cubic antiperovskite Rb₃OBr was studied in r2SCAN+rVV10, where its pressure coefficient of the band gap dE_g/dP equals 38.7 meV/GPa, its computed V(dE_g/dV) equals -0.81 eV, its computed derivative of the smallest direct gap with respect to ln V equals -0.81 eV and its bulk modulus of elasticity equals 21.1 GPa.
Zn₃NF₃ [Pm3̄m, #221] was studied in r²SCAN, where its pressure coefficient of the band gap dE_g/dP equals 27.3 meV/GPa, its computed V(dE_g/dV) equals -3.93 eV, its computed derivative of the smallest direct gap with respect to ln V equals -8.49 eV and its bulk modulus of elasticity equals 144 GPa.
Cs₂P₂S₆ [Immm, #71] was studied in r2SCAN+rVV10, where its pressure coefficient of the band gap dE_g/dP equals -79.6 meV/GPa, its computed V(dE_g/dV) equals 0.93 eV, its computed derivative of the smallest direct gap with respect to ln V equals 0.80 eV and its bulk modulus of elasticity equals 11.7 GPa.
C₂₀H₂₀Cu₅N₆O₁₄ [P1̄, #2] was studied in r2SCAN+rVV10, where its pressure coefficient of the band gap dE_g/dP equals -43.7 meV/GPa, its computed V(dE_g/dV) equals 0.83 eV, its computed derivative of the smallest direct gap with respect to ln V equals 0.96 eV, its logarithmic volume derivative of the magnetic moment equals 0.03 and its bulk modulus of elasticity equals 19.1 GPa.
KGd₂CuS₄ [Cmcm, #63] was studied in r²SCAN, where its pressure coefficient of the band gap dE_g/dP equals -33.8 meV/GPa, its computed V(dE_g/dV) equals 1.87 eV, its computed derivative of the smallest direct gap with respect to ln V equals 1.53 eV, its logarithmic volume derivative of the magnetic moment equals 0.01 and its bulk modulus of elasticity equals 55.3 GPa.
brannerite-type MgV₂O₆ [C2/m, #12] was studied in r2SCAN+rVV10, where its pressure coefficient of the band gap dE_g/dP equals 62.3 meV/GPa, its computed V(dE_g/dV) equals -1.74 eV, its computed derivative of the smallest direct gap with respect to ln V equals 0.09 eV and its bulk modulus of elasticity equals 28.0 GPa.
Within r²SCAN, K2SrCu(NO2)6 [Fmmm] is found to have a pressure coefficient of the band gap dE_g/dP of -31.0 meV/GPa, a computed V(dE_g/dV) of 1.07 eV, a computed derivative of the smallest direct gap with respect to ln V of 0.98 eV, a logarithmic volume derivative of the magnetic moment of 0.00 and a bulk modulus of elasticity of 34.6 GPa.
Within r2SCAN+rVV10, C₁₂H₁₀ClNO₂Ru [P1̄, #2] is found to have a pressure coefficient of the band gap dE_g/dP of 1.4 meV/GPa, a computed V(dE_g/dV) of -0.02 eV, a computed derivative of the smallest direct gap with respect to ln V of 0.14 eV and a bulk modulus of elasticity of 15.2 GPa.
BiCuP₂Se₆ [R3̄, #148] was studied in r2SCAN+rVV10, where its pressure coefficient of the band gap dE_g/dP equals -2.1 meV/GPa, its computed V(dE_g/dV) equals 0.05 eV, its computed derivative of the smallest direct gap with respect to ln V equals -0.88 eV and its bulk modulus of elasticity equals 23.7 GPa.
Ba3Ga3N5 [C2/c] was studied in r²SCAN, where its pressure coefficient of the band gap dE_g/dP equals 42.2 meV/GPa, its computed V(dE_g/dV) equals -3.56 eV, its computed derivative of the smallest direct gap with respect to ln V equals -4.06 eV and its bulk modulus of elasticity equals 84.3 GPa.
Within r²SCAN, Ba₃Ga₂ZrO₈ [P3̄m1, #164] is found to have a pressure coefficient of the band gap dE_g/dP of 43.1 meV/GPa, a computed V(dE_g/dV) of -4.52 eV, a computed derivative of the smallest direct gap with respect to ln V of -4.11 eV and a bulk modulus of elasticity of 105 GPa.
BaGa2As2O7 [R32] was studied in r²SCAN, where its pressure coefficient of the band gap dE_g/dP equals -7.2 meV/GPa, its computed V(dE_g/dV) equals 0.46 eV, its computed derivative of the smallest direct gap with respect to ln V equals -0.42 eV and its bulk modulus of elasticity equals 63.8 GPa.
Within r²SCAN, NdTa₃O₉ [P2₁/m, #11] (remark: 4f levels left out) is found to have a pressure coefficient of the band gap dE_g/dP of 33.8 meV/GPa, a computed V(dE_g/dV) of -4.93 eV and a bulk modulus of elasticity of 146 GPa.
Cu₂GeS₃ [Fdd2, #43] was studied in r²SCAN, where its pressure coefficient of the band gap dE_g/dP equals 47.8 meV/GPa, its computed V(dE_g/dV) equals -3.93 eV, its computed derivative of the smallest direct gap with respect to ln V equals -3.93 eV and its bulk modulus of elasticity equals 82.2 GPa.
Sr₂GeO₄ [Fddd, #70] was studied in r²SCAN, where its pressure coefficient of the band gap dE_g/dP equals 51.2 meV/GPa, its computed V(dE_g/dV) equals -4.37 eV, its computed derivative of the smallest direct gap with respect to ln V equals -4.25 eV and its bulk modulus of elasticity equals 85.3 GPa.
Within r²SCAN, T′-Sm₂CuO₄ (remark: 4f levels left out; 4f moments left out) is found to have a pressure coefficient of the band gap dE_g/dP of 2.1 meV/GPa, a computed V(dE_g/dV) of -0.33 eV, a computed derivative of the smallest direct gap with respect to ln V of -0.38 eV, a logarithmic volume derivative of the magnetic moment of 0.15 and a bulk modulus of elasticity of 153 GPa.